Simulation summary

Within r2SCAN on r2SCAN+rVV10 geometries, an N atom (bonded to H, C and N; donating an H bond to N) of intact adsorbed 1,2,4-triazole on pristine TiN (100) facet (adsorption density 0.86 nm⁻²) is found to have a N Bader charge (ground state) of -0.92 e, an atoms-in-molecules (AIM) charge on N with the core vacancy present and its charge counted of -0.99 e and an extra electrons in the adsorbate's Bader volumes with the core hole relative to the ground state (overestimate of charge transfer) of 0.90.

Pt_i in beta-Si3N4 (net charge 0 e) was studied in r2SCAN, where its ⟨q_Bader⟩ over 3 N atoms at 2.4 Å from the defect centre equals -2.24 e, its ⟨q_Bader⟩ over 3 Si atoms at 2.7 Å from the defect centre equals 3.05 e, its ⟨q_Bader⟩ over 6 N atoms at 2.9 Å from the defect centre equals -2.30 e and its ⟨q_Bader⟩ over 4 Si atoms at 3.1 Å from the defect centre equals 3.08 e.

An N atom (bonded to 2 C and Zr) of intact adsorbed Zr(NMe2)4 on hydroxylated α-Al2O3 (0001) facet with bridge-bonded OH at a surface concentration of 15.3/nm² (adsorption density 0.73 nm⁻²) was studied in r2SCAN on r2SCAN+rVV10 geometries, where its N Bader charge (ground state) equals -1.29 e, its atoms-in-molecules (AIM) charge on N with the core vacancy present and its charge counted equals -1.21 e and its extra electrons in the adsorbate's Bader volumes with the core hole relative to the ground state (overestimate of charge transfer) equals 0.12.

Within r2SCAN, a H_i-Al_Ga pair in wurtzite GaN (charge +1, atom: N with 1 H at 1.01 Å, 1 Al at 1.90 Å and 2 Ga at 1.96 to 1.97 Å, 1.0 Å from the defect) is found to have a net Bader charge on N in the ground state of -1.59 e and a N Bader charge variation ΔQ with respect to the perfect lattice of 0.02 e.

Within r2SCAN, a W_Hf-N_O pair in ordered Hf0.5Zr0.5O2 (Pc) (polar orthorhombic phase, Hf and Zr in alternate (001) planes, charge +1, on the O site with 2 Hf at 2.04 to 2.13 Å and 1 Zr at 2.17 Å, atom: N with 1 W at 1.76 Å, 1 Hf at 2.30 Å and 1 Zr at 2.34 Å, part of the defect) is found to have a net Bader charge on N in the ground state of -1.28 e.

Within r2SCAN on r2SCAN+rVV10 geometries, an N atom (in C2H6N; bonded to 2 C, and to 2 Cu of the surface) of the adsorbed product of the step Ti(NMe2)4 → Ti(NMe2)3* + NMe2* on clean (111) surface of copper (adsorption density 1.14 nm⁻²) (remark: the product may have lower forms) is found to have a N Bader charge (ground state) of -1.13 e, an atoms-in-molecules (AIM) charge on N with the core vacancy present and its charge counted of -1.15 e and an extra electrons in the adsorbate's Bader volumes with the core hole relative to the ground state (overestimate of charge transfer) of 0.64.

Within r2SCAN, Al_Si in sinoite (Si2N2O) (charge -1, atom: N with 2 Si at 1.68 Å and 1 Al at 1.83 Å, 1.8 Å from the defect) is found to have a net Bader charge on N in the ground state of -2.31 e and a N Bader charge variation ΔQ with respect to the perfect lattice of 0.00 e.

An N atom (bonded to 2 C and Hf) of intact adsorbed Hf(NMe2)4 on clean (111) surface of rhodium (adsorption density 1.01 nm⁻²) was studied in r2SCAN on r2SCAN+rVV10 geometries (remark: the hole is probably overscreened in this small cell; a charge-transfer final state, so the main line may lie higher), where its atoms-in-molecules (AIM) charge on N with the core vacancy present and its charge counted equals -1.18 e and its extra electrons in the adsorbate's Bader volumes with the core hole relative to the ground state (overestimate of charge transfer) equals 0.71.